DFT results

crystal & symmetry & system & functional & ¹⁴N Fermi contact hyperfine constant [MHz] & b(¹⁴N) in A∥ = a + 2b [MHz] & ¹⁴N nuclear quadrupole coupling constant [MHz] & net spin within the atom's Voronoi cell [electrons] \\
\hline
β-Si$_3$N$_4$ & P6$_3$/m & interstitial Si, charge +1, spin 1/2, about S6 symmetry, nucleus: N with 3 Si at 1.75 to 1.77 Å, 2.52 Å from the atom with the most spin, mean of 6 alike & PBEsol on HSE06 geometries & 2.43 & 0.97 & -1.64 & 0.024 \\